First-principles data

formula, symmetry, system, method, result, lab value
Bi₂Ir₂O₇, P2₁, -, DFT (r2SCAN), cell volume per atom 12.7 Å³/atom, -
Ta₂Zn₃Al₁₄Si, R-3m, -, DFT (r2SCAN), compression modulus 106 GPa, -
WSeS, R3m, carriers: electrons, "a thermal average over PBEsol's bands (fitted to HSE06's, with spin-orbit coupling)", electron conductivity mass m*_c from the HSE06 band structure 0.536 m₀, -
BaTl2O, P4/nmm, (001) surface, DFT (r2SCAN), surface energy per unit area 0.20 J m⁻², -
KZr₅N₆, P-6m2, -, DFT (r2SCAN), ρ 6.11 g cm⁻³; energy above the convex hull of competing phases 15 meV per atom; atomisation energy per atom 6.57 eV atom⁻¹; D(E_F) 0.19 per eV per atom, -
Co₃IrGe₃Sb₆Te₃, R-3, "(10-11) facet, without spin polarization", DFT (r2SCAN), surface energy per unit area 0.82 J m⁻², -
BaLa₂NbN₄F, I4/mcm, -, "an independent-particle absorption spectrum (r2SCAN, shifted to HSE06's gap)", calculated energy of the absorption threshold above the fundamental gap 0.75 eV; birefringence at 589 nm 0.249; real refractive index (589 nm) 2.75, -
AlB2-type NbB₂, P6/mmm, spin-orbit: if heavy, isotropic Eliashberg theory in r2SCAN, isotropic Eliashberg T_c 12.4 K, "superconducting temperature = 0.62 K (AlB2 type, also reported non-superconducting)"
wurtsalt ZnZrN₂, -, -, hybrid DFT (HSE06), "HSE06 Fermi surface complexity factor for electrons 21.2; effective mass m* of electrons along the axis of smallest mass from the HSE06 hybrid functional 0.83 m₀; HSE06 electron effective mass along the heaviest direction 6.00 m₀; smallest HSE06-calculated vertical energy difference between the electron band and the next band near the CB edge 1.65 eV; assured n-type complexity factor calculated with the HSE06 hybrid functional 10.5; assured m*_DOS,e (HSE06) 4.83 m₀", -
FeRh15O24, P1, -, r2SCAN+U, cell volume per atom 10.3 Å³/atom, -
ScAl₃O₆, C2/m, -, DFT (r2SCAN), orientationally averaged coefficient of linear thermal expansion α_L at 300 K from fully quasiharmonic r²SCAN calculations 2.4 10⁻⁶/K; r²SCAN fraction of the positive part of CTE(300 K) compensated by modes with γ_i < 0 25 %, -
PoO(SeO3), Pmc21, -, DD-r2SCANH with spin-orbit coupling, calculated band-gap energy 4.05 eV, -